First-principles data

Ta5Sb4 (I4/m), (110) surface
functional: r²SCAN
vacuum work function: 4.0 eV

ScVSi (P4/nmm), (001) facet
functional: PBEsol
vacuum work function: 2.9 eV

BaAs8 (P-1), (101) facet
functional: r²SCAN
vacuum work function: 3.5 eV

Hf4C3O (R-3m), (0001) facet
functional: r²SCAN
vacuum work function: 4.3 eV

Pd3Pb2Sb (Cmc21), (100) surface
functional: r2SCAN+rVV10
vacuum work function: 4.1 eV

Sr2Rh2Al (C2/c), (100) facet
functional: r²SCAN
vacuum work function: 2.7 eV

SmCuSb2 (P4/nmm), (102) facet
functional: PBEsol
vacuum work function: 4.0 eV

ZrPtGe (Pnma), (210) surface
functional: r²SCAN
vacuum work function: 4.3 eV

Fe3Ge (Pm-3m), (211) surface
functional: r²SCAN
vacuum work function: 4.5 eV

Ti3P (P4_2/n), (210) facet
functional: r²SCAN
vacuum work function: 3.3 eV

Fe3Pd8 (C2/m), (112) facet
functional: r²SCAN
vacuum work function: 4.7 eV

TaNb4C4 (C2/m), (101) surface
functional: r2SCAN+rVV10
vacuum work function: 3.9 eV

Ca2ScPt7As3 (I-4m2), (116) facet
functional: r²SCAN
vacuum work function: 4.5 eV

Fe4Pd5 (I4/mmm), (100) facet
functional: r²SCAN
vacuum work function: 4.4 eV

Os2NbGa (Fm-3m), (110) surface
functional: r²SCAN
vacuum work function: 4.6 eV

LiCo3Ga4 (Pmmm), (112) surface
functional: r²SCAN
vacuum work function: 4.0 eV

Ca2PdZn2 (Immm), (011) facet
functional: r²SCAN
vacuum work function: 2.7 eV

TaFeAs (Pnma), (101) facet
functional: r²SCAN
vacuum work function: 4.1 eV

Ba3Pt2Zn2As4 (P-3m1), (0001) surface
functional: r²SCAN
vacuum work function: 4.9 eV

PrAg2In (Fm-3m), (110) surface
functional: r²SCAN
vacuum work function: 3.4 eV

ScFe2Si2 (Pbcm), (011) surface
functional: r²SCAN
vacuum work function: 4.2 eV

Sc4TiNi5 (P4/mmm), (105) facet, without spin polarization
functional: r²SCAN
vacuum work function: 3.6 eV

Mo3Al8 (C2/m), (113) facet
functional: r²SCAN
vacuum work function: 4.4 eV

La2SbS5 (Pbam), (100) facet
functional: r²SCAN
vacuum work function: 5.4 eV

Ta2V2C3 (C2/m), (31-1) facet
functional: r²SCAN
vacuum work function: 3.9 eV

CaPtZn2 (Cmcm), (041) facet
functional: r²SCAN
vacuum work function: 3.5 eV

Zr2Ta2C3 (C2/m), (31-1) surface
functional: r²SCAN
vacuum work function: 3.8 eV

Li5Mg2Ag5 (C2/m), (201) facet
functional: r²SCAN
vacuum work function: 3.0 eV

Ag6BiF12 (R-3), (11-20) facet
functional: r²SCAN
vacuum work function: 6.3 eV

Pd2HfIn (Fm-3m), (110) facet
functional: LDA
vacuum work function: 4.5 eV

Cu2ScTe3 (C2/m), (100) facet
functional: r2SCAN+rVV10
vacuum work function: 5.4 eV

NaCd3 (Fm-3m), (101) facet
functional: r2SCAN+rVV10
vacuum work function: 2.9 eV